Simulation summary

- AuPd3Sb8 (R-3), substitutional bismuth impurity at the antimony site (next to 1 Au, 2 Pd and 1 Sb), 1 in 16: TASK average DOS within approximately ±0.4 eV of the Fermi level 0.311 states/eV per atom
- Cs2PtCl2Br2 (Pmm2), neutral Cl vacancy, 28-atom cell, from the pure elements: DFT (r2SCAN) formation energy E_f 2.99 eV
- NaCNS (Pnma), (010) surface, 10.0 Å film: hybrid DFT (HSE06) average nearest-neighbor distance 1.595 Å, vertical distance between the film's topmost and bottommost nuclei 8.664 Å, separation of the closest pair of atoms 1.170 Å
- Cd2CsKP2 (P-3m1): HLE17 orientationally averaged effective hole mass (harmonic average) 0.164 m_0
- Ag2MgS4Ti (I-4): hybrid DFT (HSE06) length of lattice vector a 5.770 Å, unit-cell edge length c 11.02 Å
- NiSiZr (Pnma), neutral interstitial nickel, 24-atom cell: DFT (r2SCAN) largest host-atom relaxation distance 0.489 Å
- Sc2TiZn6 (P6/mmm), (10-10) surface, 12.8 Å film: DFT (r2SCAN) specific surface energy 1.64 J/m^2
- (010) AuCu4 surface (Immm), 5.3 Å film: DFT (r2SCAN) (remark: doubtful: the k-mesh, or the interpolation on it, may be too coarse) work function Φ 4.56 eV
- TaMoCN (P3m1), neutral N interstitial, 32-atom cell: DFT-PBEsol average DOS within approximately ±0.4 eV of the Fermi level 0.326 states/eV per atom
- SrLaTi2O6 (Pmn21), N substituting for O (site 3 of 4), 1 in 24: MACE-MPA-0 (machine-learned potential) substitution energy 2.89 eV
- Ba5Sr4 (I4/mmm): PET-MAD-S 1.6 (machine-learned potential) Hill-averaged shear modulus GH 5.13 GPa, Hill-averaged Young's modulus 12.96 GPa, single-crystal elastic constant C11 10.34 GPa, single-crystal elastic constant C12 7.68 GPa, single-crystal elastic constant C13 8.39 GPa, single-crystal elastic constant C33 14.30 GPa
- Y3Ni7Ge4 (C2/m), neutral Y vacancy (site 2 of 2), 28-atom cell: DFT-PBEsol average DOS within approximately ±0.4 eV of the Fermi level 0.689 states/eV per atom